DFT results

CuHg2GaSe4 in I-4, Cu migration by the vacancy mechanism, path: the easiest that leads in all three directions
functional: r²SCAN+rVV10 on a learned potential's paths
3D percolation barrier for hops only between the migrating ion's own lattice sites: 1.26 eV

wurtzite-stannite Ag₂HgSnSe₄, V_Ag migration, path: the easiest that leads in all three directions
functional: r²SCAN+rVV10 on a learned potential's paths
3D percolation barrier for hops only between the migrating ion's own lattice sites: 0.87 eV

ordered Mg₀.₅Zn₀.₅Se in P4̄m2, tetragonal, V_Mg migration, ion charge: 2, path: the easiest that leads in all three directions
functional: r²SCAN+rVV10 on a learned potential's paths
3D percolation barrier for hops only between the migrating ion's own lattice sites: 1.46 eV

ordered Mg₀.₅Cd₀.₅Te in R3m, rhombohedral, V_Mg migration, ion charge: 2, path: the easiest that leads in all three directions
functional: r²SCAN+rVV10 on a learned potential's paths
3D percolation barrier for hops only between the migrating ion's own lattice sites: 2.05 eV